Simulation summary

## gallium(III) nitride (space group P63mc), (0001) I2 intrinsic stacking fault, p = 2×10²⁰ cm⁻³
r²SCAN results
remark: not checked against measurements
fault energy per unit area: 51.6 mJ/m²

## SiC (space group F-43m), intrinsic stacking fault on (111)
LDA on r2SCAN geometries results
fault energy per unit area: 0.0 mJ/m²

## gold (space group Fm-3m), intrinsic stacking fault (ISF) on (111), ε∥ = +2% (biaxial, in-plane, tension positive)
r²SCAN results
remark: not checked against measurements
fault energy per unit area: 66.8 mJ/m²

## indium(III) phosphide (space group F-43m), (111) coherent twin boundary, rotation twin, p = 10×10²⁰ cm⁻³
LDA on r2SCAN geometries results
remark: not checked against measurements
fault energy per unit area: 11.1 mJ/m²

## boron arsenide (space group F-43m), (111) coherent twin boundary, rotational twin, n-type, carrier concentration 2×10^20 cm^-3
PBEsol on r2SCAN geometries results
remark: not checked against measurements
fault energy per unit area: 4.0 mJ/m²

## zinc sulphide (space group P63mc), (0001) extrinsic stacking fault
LDA on r2SCAN geometries results
remark: not checked against measurements
fault energy per unit area: -26.4 mJ/m²

## gallium(III) arsenide (space group F-43m), (111) coherent twin boundary, rotation-type twin, biaxially compressed by 2% in the fault plane
PBEsol on r2SCAN geometries results
remark: not checked against measurements
fault energy per unit area: 15.4 mJ/m²

## titanium (space group P63/mmc), (0001) I2 intrinsic stacking fault, short supercell
RPBE on r2SCAN geometries results
remark: the same calculation in r2SCAN missed its lab check on alloys
fault energy per unit area: 297 mJ/m²

## osmium (space group P63/mmc), (0001) intrinsic stacking fault with ...ABABCBCB... stacking
r²SCAN results
remark: not checked against measurements
fault energy per unit area: 426 mJ/m²
unrelaxed fault energy: 487 mJ/m²

## GaP (space group F-43m), antiphase boundary on (110), after sliding sideways from the ideal structure, with 2×10²⁰ free electrons per cm³
LDA on r2SCAN geometries results
remark: not checked against measurements
fault energy per unit area: 493 mJ/m²

## gallium antimonide (space group F-43m), shifted (110) APB, after in-plane rigid-body translation from the ideal configuration
HSE06 on r2SCAN geometries results
remark: not checked against measurements
fault energy per unit area: 544 mJ/m²

## carbon (space group Fd-3m), (111) extrinsic stacking fault
LDA on r2SCAN geometries results
remark: not checked against measurements
fault energy per unit area: 222 mJ/m²

## InN (space group P63mc), I1 stacking fault on (0001), with 2×10²⁰ free electrons per cm³
LDA on r2SCAN geometries results
remark: not checked against measurements
fault energy per unit area: 32.7 mJ/m²

## AuCu3 (space group Pm-3m), SISF on (111), R = 1/3[-1-12], in-plane biaxial strain ε = −2%
r²SCAN results
remark: this method missed its lab check
fault energy per unit area: 37.4 mJ/m²

## zinc(II) selenide (space group F-43m), APB on (110), after in-plane translation away from the ideal configuration, under 2% in-plane biaxial compression
PBEsol on r2SCAN geometries results
remark: not checked against measurements
fault energy per unit area: 1839 mJ/m²

## scandium (space group P63/mmc), (0001) I2 intrinsic stacking fault
PBEsol on r2SCAN geometries results
remark: not checked against measurements
fault energy per unit area: 168 mJ/m²